{"formula": "a free-standing (-111) film of 5 cation layers cut from monoclinic (P21/c) HfO2", "case": "with 1 NH3 taken up on each face per 44 Å² cell", "xc": "r²SCAN+rVV10", "remark": "not checked against measurements", "distance between cation planes 1 and 2, counting inward from the surface (average of top and bottom faces) [Å]": 3.145, "distance between cation planes 2 and 3, counting inward from the surface (average of top and bottom faces) [Å]": 3.136}
{"formula": "cobalt monosilicide", "sg": "P2₁3", "case": "chlorine interstitial defect", "xc": "RPBE", "remark": "not checked against measurements; a host atom left its site as it relaxed; may not be converged with the cell's size", "defect formation energy relative to the lowest-energy Cl site at the Co-rich limit where a native defect becomes spontaneous [eV]": 5.09, "defect formation energy relative to the lowest-energy Cl site at the Si-rich limit where a native defect becomes spontaneous [eV]": 3.39, "formation energy relative to the most stable Cl site, at the midpoint of the chemical potential range [eV]": 4.23}
{"formula": "low-density amorphous InGaZnO₄ (4.75 g/cm³)", "case": "In atom (neighbours O at 2.09, 2.18, 2.19, 2.34, 2.34 and 2.40 Å; nearest metal Ga at 2.99 Å; 5.04 Å from the defect) at an O vacancy (charge +1; the missing O was bonded to 2 In and 1 Zn; nearest metals In at 2.1 Å, Zn at 2.5 Å, In at 2.5 Å, Ga at 3.1 Å and Ga at 3.6 Å)", "xc": "LAK on r²SCAN geometries", "remark": "a learned potential made the glass; this form is never the stable one in HSE06", "s contribution to the local spin moment in the PAW sphere [electrons]": 0.008, "p-orbital spin population in the atom's PAW sphere [electrons]": 0.007, "atomic d spin population ρd within the PAW radius [electrons]": 0.001}
{"formula": "amorphous In-Ga-Zn oxide (In:Ga:Zn = 4:2:3)", "case": "O atom (bonded to 1 In, 1 Ga and 1 Zn; to 2 In, 1 Ga and 1 Zn without the defect; 2.60 Å from the defect) at an O vacancy (charge +2; the missing O was bonded to 1 In, 1 Ga and 1 Zn; nearest metals Zn at 2.2 Å, In at 2.2 Å, Ga at 2.3 Å, Zn at 3.3 Å and In at 3.4 Å)", "xc": "HSE06 on r²SCAN geometries", "remark": "such values missed their lab check; a learned potential made the glass", "¹⁷O QCC (C_Q) [MHz]": 5.01}
{"formula": "c-boron nitride", "case": "magnesium dopant on a boron site, net charge: +1, unpaired electrons: 2, free-carrier scattering omitted", "xc": "PBEsol (partly with r²SCAN force constants) + T-matrix and Boltzmann transport", "remark": "the same calculation in r2SCAN missed its lab check on dopants that give free carriers; the defect's scattering is probably a little low; leaves out scattering by the defect's spin or reorientation; rough, as its spin state depends on the k-points", "defect concentration for a 10% reduction in lattice thermal conductivity at 300 K [per cm³]": 3.3e+18, "defect concentration for a 50% reduction in lattice thermal conductivity at 300 K [per cm³]": 6.4e+19}
{"formula": "gas-phase reaction La(SMe)3 → La(SMe)2 + SMe", "xc": "a collision-limit estimate on ωB97M-V//PBE0-D3(BJ)", "remark": "not checked against measurements", "common logarithm of an upper bound on the high-pressure-limit rate constant in s⁻¹ at 200 °C": -22.8, "common logarithm of an upper bound on the high-pressure-limit rate constant in s⁻¹ at 300 °C": -15.4, "common logarithm of an upper bound on the high-pressure-limit rate constant in s⁻¹ at 400 °C": -10.2}
{"formula": "aqueous conversion of [VO2(C4H6O6)(H2O)3]⁺ (distorted octahedral, singlet, ligand bound by 1 carboxyl O, protonated at alcohol O ×2 and carboxyl O ×2) to [VO(C4H5O6)(OH)(H2O)2]⁺ (trigonal bipyramidal, singlet, ligand bound by 1 alcohol O, protonated at alcohol O and carboxyl O ×2)", "case": "balanced by liquid water; ligand, in any protonation state: L-tartrate", "xc": "PBE0-D3(BJ)/SMD//B3LYP-D4 with no outer waters", "remark": "not checked against measurements", "ΔG° at 25 °C [kJ/mol]": -10.6}
{"formula": "unsupported (001) nanosheet comprising 6 cationic layers of t-ZrO₂ (P42/nmc)", "case": "indices based on a 3.6 × 3.6 × 5.2 Å unit cell, -1.5% in-plane biaxial strain, no adsorbates", "xc": "HSE06 on r²SCAN+rVV10 geometries", "remark": "not checked against measurements; the k-mesh can miss a band edge", "two-surface average ionization energy (IE) [eV]": 8.54, "average electron affinity (EA) of the top and bottom surfaces [eV]": 3.36, "theoretical band gap (counting any surface states) [eV]": 5.18}
{"formula": "the reaction cyclo[CH(O)CHCHCHCHCH]* + O* → cyclo[CCH(O)CHCHCHCH]* + OH* on Mo(111)", "xc": "RPBE//rev-vdW-DF2", "energy barrier measured from the isolated adsorbed reactants [eV]": 1.32}
{"formula": "rocksalt MgO with 4 Mg replaced by Be in a supercell of 16 formula units", "case": "single quasirandom supercell, space group P1, (111) film with in-plane lattice fixed to that of TiN", "xc": "LDA", "remark": "not checked against measurements; for one orientation of the dopants", "total-energy difference (strained minus stress-free cell) [meV per formula unit]": 5.3, "mean biaxial stress (negative if compressive) [GPa]": 3.9, "misfit strain um (biaxial, um > 0 for tension) [%]": 1.23}
{"formula": "Si-doped t-ZrO₂ (P42/nmc, 6.25% Si on cation sites)", "case": "polar-phase (111) in-plane lattice, ε∥ = -1%, this phase in its lowest-energy epitaxial orientation, single quasirandom Zr₃₀Si₂O₆₄ supercell", "xc": "r²SCAN+rVV10", "remark": "not checked against measurements", "smallest of the three pseudocubic lattice parameters [Å]": 5.057, "bpc (apc ≤ bpc ≤ cpc) [Å]": 5.061, "longest pseudocubic lattice parameter [Å]": 5.245}
{"formula": "the gas-phase reaction Hf(NEt2)4 → Hf(NHEt)(NEt2)3 + C2H4", "xc": "r²SCAN-D4//PBE0-D3(BJ)", "remark": "not checked against measurements", "enthalpy of activation, ΔH‡, at T = 298 K for one step [kJ/mol]": 253.0}
{"formula": "gaseous ZrCl4(CO)", "case": "name: carbonyltetrachlorozirconium", "xc": "binary-encounter-Bethe (BEB) theory on Hartree-Fock orbitals with an ωB97M-V threshold", "remark": "not checked against measurements; Hartree-Fock's electronic state may differ from DFT's", "peak electron-impact total ionization cross section (TICS) [Å²]": 17.7, "electron ionization (EI) cross-section peak energy [eV]": 76}
{"formula": "H-terminated Si(001)-2×1 (except at the reaction site)", "case": "reaction SnH2* → Sn* + H2(g) (elimination from an adsorbed fragment; the group's H leaves with one of its own H atoms) bridging neighbouring atoms of two dimers in one row (Si and Si), simulation cell of area 2.36 nm²", "xc": "HSE06-D3(BJ)//r²SCAN+rVV10", "remark": "not checked against measurements; includes a rearrangement after desorption", "gaseous product desorption energy [eV]": -0.26}
{"formula": "interstitial fluorine in amorphous gallium zinc oxide (Ga:Zn = 5:1)", "case": "site occupied as fluoride at defect charge -1, F shared by two Ga cations 1.93 and 2.18 Å away, electron chemical potential at the CBM, ½F₂ reference state", "xc": "HSE06", "remark": "a learned potential made the glass; not checked against measurements; one site in one model", "formation energy in charge state -1 [eV]": -3.50}
{"formula": "surface reaction MoCl₄* + SiH₃* ⟶ MoCl₃* + SiH₃Cl* on the Si-terminated tetragonal MoSi₂(112) slab", "xc": "harmonic transition-state theory on optB88-vdW//rev-vdW-DF2", "remark": "the same calculation in rev-vdW-DF2 missed its lab check on barriers; further bonds break past the saddle", "lg(kf/s⁻¹) at 200 °C, site-normalised, unit coverages": 3.0, "lg(kf/s⁻¹) at 300 °C, site-normalised, unit coverages": 4.4, "lg(kf/s⁻¹) at 400 °C, site-normalised, unit coverages": 5.3, "log10(k_rev/s⁻¹) at 300 °C, per site at unit coverages": -2.8}